Calculated properties

We ran HSE06@PBE on a free-standing 2D crystal of CdGeSe₂ [R3m] (thickness 1 layer) (remark: doubtful) and found that its valence band maximum below the vacuum level is 6.4 eV.
When the (112̄0) face of geikielite (MgTiO₃) [R3̄] (d_slab = 7.6 Å) is calculated with GGA-PBE, the valence band maximum below the vacuum level is 6.8 eV.
We ran WC on the (001) surface of LiAlO2 [P41212] (9.4 Å film) and found that its valence band maximum below the vacuum level is 6.3 eV.
We ran PBE0@PBE on the (110) face of MgO (magnesium oxide) (d_slab = 10.4 Å) and found that its valence band maximum below the vacuum level is 6.4 eV. In the lab, MgO (Fm-3m) shows an ionisation energy of 6.7 eV (MIES).
We ran GGA-PBE on the (11-20) surface of In2Al3As4Sb [R3m] (6.4 Å film) and found that its valence band maximum below the vacuum level is 5.1 eV.
When the (100) surface of Al3P2As [Imm2] (7.8 Å film) is calculated with PBE+D3(BJ), the valence band maximum below the vacuum level is 5.6 eV.
When a free-standing 2D crystal of In₃GaS₄ (indium gallium sulfide) is calculated with DFT-LDA (remark: doubtful), the valence band maximum below the vacuum level is 6.4 eV.
We ran GGA-PBEsol on the (010) face of NaCuO₂ (sodium copper oxide) [C2/m] (d_slab = 8.3 Å) and found that its valence band maximum below the vacuum level is 4.2 eV.